Computed values

r²SCAN+rVV10 gives AgFeCl6 (P-1) a density ρ of 3.32 g/cm3, an E_hull (compound itself excluded from the hull) of 52 meV/atom and an atomization energy per atom of 2.76 eV/atom.
r²SCANh gives Rb2CuFeCl6 (I4/mmm) a cell volume per atom of 24.0 A^3/atom.
PBE predicts that PdCl2 (P4/mmm) has a calculated Eg (direct) of 0.43 eV.
r²SCAN gives CaEu2H5Br (R3m) a formation energy per atom of -0.93 eV/atom.
r²SCANh gives ThNH (Pnma) a magnetic moment per atom of 0.00 Bohr magnetons per atom.
HSE06+D3 gives ZnGa2SiAs4 (I-42m) a calculated Eg (direct) of 1.88 eV, a density ρ of 5.16 g/cm3 and an E_hull (compound itself excluded from the hull) of 2 meV/atom.
HSE06 predicts that Sr4As2O (I4/mmm) has a calculated Eg (direct) of 1.90 eV.
a learned potential, on a structure that the potential relaxed and DFT didn't gives NaOsB2O6 (Pmn2_1) a MLIP-relaxed volume (no DFT relaxation) of 12.11 A^3/atom, a formation energy from a machine-learning potential on its own relaxed structure without DFT relaxation of -1.965 eV/atom and a ΔE_MLIP vs. competing phases (MLIP-relaxed, not DFT-relaxed) of 96 meV/atom.
HSE06 gives sodium hexathiohypodiphosphate (C2/m) a calculated E_gap of 3.91 eV.
r²SCAN+U gives MnTcO3 (R3c) an E_hull (compound itself excluded from the hull) of 15 meV/atom.
DD-r²SCANH with spin-orbit coupling gives K2PtCl6-type rubidium hexachlorohafnate a calculated E_gap of 7.15 eV.
r²SCAN predicts that MgH(BH4) (Pbcm) has a magnetic moment per atom of 0.00 Bohr magnetons per atom.
HSEsol gives BaAg2Te2 (I4/mmm) a cell volume per atom of 28.2 A^3/atom.
r²SCAN predicts that Ba3SrFe4O10 (C2) has a density ρ of 5.19 g/cm3, an E_hull (compound itself excluded from the hull) of 36 meV/atom and an atomization energy per atom of 5.37 eV/atom.
r²SCAN+rVV10 predicts that La2ThSnS6 (P2_1/m) has a density ρ of 5.55 g/cm3, an E_hull (compound itself excluded from the hull) of 114 meV/atom and an atomization energy per atom of 5.67 eV/atom.
r²SCAN+U+rVV10 gives CrTi3O6 (Ia-3) a calculated E_gap of 0.49 eV.
PBE0 gives PbBrF (P4/nmm) a magnetic moment per atom of 0.00 Bohr magnetons per atom.
r²SCANh gives Sr2LuTaO6 (I4/m) a formation energy per atom of -3.48 eV/atom.
PBE predicts that ScWC2 (P6_3/mmc) has a shear modulus G of 75.6 GPa and a Young modulus of 206 GPa.
r²SCAN+rVV10 gives CsHgSbTe3 (P2_1/m) a shear modulus G of 10 GPa and a Young modulus of 25 GPa.
r²SCAN+U predicts that LaAcFe2O6 (R-3) has a formation energy per atom of -2.84 eV/atom.
r²SCAN+U predicts that MgFeVO4 (Imma) has a formation energy per atom of -2.41 eV/atom.
r²SCAN+rVV10 predicts that PdSeS (Cc) has a density ρ of 5.69 g/cm3, an E_hull (compound itself excluded from the hull) of 33 meV/atom and an atomization energy per atom of 3.71 eV/atom.
r²SCAN gives RbZnAs (P-6m2) a density ρ of 4.41 g/cm3, an E_hull (compound itself excluded from the hull) of -85 meV/atom and an atomization energy per atom of 2.27 eV/atom.
r²SCAN predicts that MnBe2 (P63/mmc) has a stabilisation energy of non-collinear magnetic order with respect to the lowest-energy collinear order of 0.0 meV per magnetic atom, a frozen-geometry noncollinear (NCL) energy gain of 0.0 meV per magnetic atom, an energy gain of noncoplanar order over the lowest coplanar or collinear state of 0.0 meV per magnetic atom, an energy lowering from the trial's own spin structure to the most stable one found, whether collinear or non-collinear of 0.0 meV per magnetic atom, a resultant moment per magnetic site with spin orientations relaxed of 0.00 μB and a magnetisation with non-collinear order allowed of 0.00 T.
PBE predicts that BaCl3 (Pm-3m) (no spin) has a density ρ of 3.79 g/cm3, an atomization energy per atom of 3.21 eV/atom and a DOS at EF of 2.19 per eV per atom.
HSE06 gives Cu4SiAs3P5 (P-1) a calculated E_gap of 1.66 eV.
r²SCAN+rVV10 predicts that Cs2AgCrI6 (P-3m1) has a largest atom-resolved magnetic moment of 3.12 μB, a Js of 0.00 T and an energy gain of the FM state over the most stable alternative spin configuration of -6 meV per magnetic atom.
r²SCAN predicts that YCuMgTe3 (R3m) has a calculated E_gap of 1.06 eV.
PBE gives BaVO2N (Cmc2_1) a cell volume per atom of 17.3 A^3/atom.
r²SCAN gives ZnFe2Se4 (I-4) a magnetic moment per atom of 0.00 Bohr magnetons per atom.
r²SCAN predicts that K2CuCdF6 (P4/mmm) has a calculated E_gap of 0.41 eV.